Calculated properties

Q: What does r²SCAN on HSE06 geometries give for a Pt dopant on a Sn site in tetragonal rutile stannic oxide (charge +1, spin 1/2, about D2h symmetry, nucleus: Sn with 6 O at 2.05 to 2.16 Å, 3.73 Å from the atom with the most spin, mean of 4 alike) (remark: the isotropic part lacks core polarization)?
A: The isotropic ¹¹⁹Sn hyperfine coupling a is 47.7 MHz and the axial ¹¹⁹Sn hyperfine coupling b (A∥ = a + 2b) is 1.61 MHz.

Task: estimate the rev-vdW-DF2 result for Al(N(CH3)2)2Br on D023-ZrAl3(110), Al-terminated.
Answer: zero-point energy change on adsorption 0.05 eV, net Bader charge on the adsorbate -1.07 e, work function change on adsorption (one adsorbate per 1.47 nm²) -0.32 eV and highest harmonic wavenumber of the adsorbate 3014 cm-1

Task: estimate the PBEsol on HSE06 geometries result for a defect pair of a Ti dopant on a Zr site and a Hf dopant on a Zr site in m-zirconium oxide (charge -2, spin 1, about C1 symmetry, nucleus: Hf with 7 O at 2.08 to 2.27 Å, part of the defect, 3.4 Å from the atom with the most spin) (remark: hardly checked against measurements for such a metal; the isotropic part lacks core polarization).
Answer: isotropic ¹⁷⁷Hf hyperfine coupling a 5.03 MHz and axial ¹⁷⁷Hf hyperfine coupling b (A∥ = a + 2b) -0.15 MHz

Task: estimate the r²SCAN molecular dynamics result for one impact of a neutral 25 eV Ar atom on α-cristobalite SiO2(101) at 4.9 single silanols nm⁻² after addition of HCl (2.5 nm⁻²) (incident along the normal, on a line that passes 1.64 Å from O 0.3 Å below the top and 1.97 Å from H at the top, slab at 0 K) (remark: the total energy wasn't well conserved; one trajectory, not a mean).
Answer: greatest recoil energy of any of the slab's Si atoms 1.56 eV, greatest recoil energy of any of the slab's O atoms 4.80 eV, greatest recoil energy of any of the slab's Cl atoms 1.02 eV and greatest recoil energy of any of the slab's H atoms 0.35 eV

Q: What does HSE06 on r²SCAN+rVV10 geometries give for 4L GaSe (AbbA/BccB/CbbC/BccB) (atomic planes listed from the bottom, A/B/C for anions and a/b/c for cations) (remark: not checked against measurements)?
A: The theoretical band gap is 2.13 eV.

Task: estimate the PBEsol result for randomly placed Si atoms on Y sites in yttrium monosilicide (YSi) (space group Cmcm) (12% of Y sites, equivalent to 6.2 per 100 total lattice sites) (remark: many defects may have changed form on relaxing).
Answer: density of states at the Fermi level 0.52 states/(eV atom)

Q: What does ωB97M-V with measured sublimation enthalpies give for the reaction Mo((CH3)3CN)2Cl2(g) + chd(g) → Mo(s) + C6H6(g) + 2 CH3C(CH2)CH3(g) + H2(g) + N2(g) + 2 HCl(g) (chd: 1,3-cyclohexadiene) (remark: this method missed its lab check)?
A: The reaction enthalpy at 298 K is 0.56 eV.

Q: What does LAK on r²SCAN geometries give for an O atom (bonded to 2 Ga and 2 Zn; 3.01 Å from the defect) at an O vacancy (charge 0; the missing O was bonded to 2 Ga and 1 Zn; nearest metals Ga at 1.5 Å, Ga at 1.6 Å, Zn at 1.6 Å, Zn at 3.7 Å and Ga at 3.8 Å) in amorphous GaZnO_x (Ga/Zn = 2/1) (remark: such values missed their lab check; a learned potential made the glass)?
A: The quadrupole coupling C_Q of ¹⁷O is 4.52 MHz.

Q: What does PBEsol + defect scattering theory give for a defect pair of the Al vacancy and the C interstitial in Al3 Cu2 (space group P-3m1) (empty 1a site of the Al sublattice) (remark: not checked against measurements; only metastable, as the same atoms are lower as a pair)?
A: The residual resistivity in the dilute limit (averaged over directions) is 34.6 μΩ cm per at.%.

Q: What does r²SCAN on HSE06 geometries give for Cl on O's site next to Zr on Al's site in α-Al2O3 (space group R-3c) (charge +1, spin 1/2, about C1 symmetry, nucleus: Al with 6 O at 1.80 to 1.99 Å, 3.18 Å from the atom with the most spin)?
A: The quadrupole coupling eQVzz/h of ²⁷Al is -4.05 MHz and the net spin on the atom (in its Voronoi cell) is 0.005 electrons.

Task: estimate the HSE06 result for a Mn dopant on an Al site in cubic aluminium phosphide.
Answer: distance from the Mn atom to its nearest neighbour, P (charge +1) 2.40 Å, displacement of the Mn atom from the lattice site (charge +1) 0.03 Å, distance from the Mn atom to its nearest neighbour, P (charge 0) 2.41 Å, displacement of the Mn atom from the lattice site (charge 0) 0.01 Å, distance from the Mn atom to its nearest neighbour, P (charge -1) 2.43 Å and displacement of the Mn atom from the lattice site (charge -1) 0.02 Å

Task: estimate the HSE06 on r²SCAN geometries result for a Zn atom (neighbours O at 2.00, 2.02, 2.05 and 2.11 Å; H at 1.72 Å; nearest metal In at 2.81 Å; 1.72 Å from the defect) at interstitial H (charge -1; as H on metal; nearest metals Zn at 1.7 Å, In at 1.8 Å, Zn at 2.8 Å, Ga at 3.1 Å and In at 3.2 Å) in amorphous mixed oxide of indium, gallium and zinc in the atomic proportions 3:1:1 (remark: such values missed their lab check; a learned potential made the glass; usually not the lowest form at this charge; the sign means little, as η is near 1).
Answer: quadrupole coupling C_Q of ⁶⁷Zn -9.7 MHz and field-gradient asymmetry η 0.98